Computed values

[HSE] tetragonal Ba2Sc2O5 (P4/mmm): calculated smallest valence-to-conduction band gap at the same k-point = 2.984 eV
[GGA-PBEsol] cubic Ni3AuO (Pm-3m): ΔEf = -0.23 eV/atom
[r²SCAN] monoclinic PdAu2F5 (C2/m) (remark: doubtful: it includes the strain energy of another functional's geometry): ΔEf = -0.97 eV/atom
[rVV10] tetragonal CHN, pressure: 2 GPa (remark: without LO-TO splitting): highest-frequency Γ mode without LO–TO splitting = 3128 cm^-1
[r²SCAN] monoclinic ordered Ba1.5Ca0.5LaN2 (Pm): d_min(La–first shell) = 2.619 Å, longest center-to-vertex distance in the La coordination polyhedron = 2.763 Å
[GGA-PBEsol] orthorhombic Ba2IrCuAl4 (Amm2), -1.2% biaxial strain parallel to (100): average volume per atom = 22.7 Å³ per atom
[MACE-MPA-0 (machine-learned potential)] cubic CsPbCl3 (Pm-3m), -1% biaxial strain in the (001) plane: total energy per atom referenced to zero strain = 1.269 meV per atom, mean biaxial stress (tension positive) = -0.549 GPa
[r²SCAN+D3(BJ)] triclinic C8H6N2O2Te4 (P-1): average volume per atom = 14.6 Å³ per atom